RuC2 (space group Pmmn, No. 59), on the lattice of RuB2; DFT (PBEsol); density of states within about 0.4 eV of the Fermi level 0.401 states/eV per atom; Drude plasma energy (mean over directions) 6.696 eV; resistivity times mean free path, ρλ (mean over directions) 7.557 10⁻¹⁶ Ω m²
B2 YIr (space group Pm-3m, No. 221); LDA (VWN); density of states within about 0.4 eV of the Fermi level 0.407 states/eV per atom
Rh2AlZn (space group P4/mmm, No. 123); DFT (PBEsol); density of states within about 0.4 eV of the Fermi level 0.327 states/eV per atom; shear modulus (Hill average) 104.5 GPa; Young's modulus (Hill average) 268.6 GPa; highest zone-centre vibration of the computed cell 334.3 cm⁻¹; energy of mixing from RhZn and RhAl in the Pm-3m structure -47.84 meV/atom; Poisson's ratio (Hill average) 0.286
aluminum (Al) (space group Fmmm, No. 69); SCAN; density of states within about 0.4 eV of the Fermi level 0.370 states/eV per atom
LiAg3 (space group Pm-3m); DFT (PBEsol); density of states within about 0.4 eV of the Fermi level 0.315 states/eV per atom; shear modulus (Hill average) 30.17 GPa; Young's modulus (Hill average) 80.99 GPa; highest zone-centre vibration of the computed cell 310.6 cm⁻¹; Poisson's ratio (Hill average) 0.342; longitudinal speed of sound in a polycrystal 3.823 km/s
CoAl (space group R-3m); DFT (PBE) (remark: doubtful); density of states within about 0.4 eV of the Fermi level 0.450 states/eV per atom
pyrite-type nickel diarsenide (space group Pa-3, No. 205); DFT (PBE); density of states within about 0.4 eV of the Fermi level 0.292 states/eV per atom
AlB2-type ScB2 (space group P6/mmm); TPSS; density of states within about 0.4 eV of the Fermi level 0.285 states/eV per atom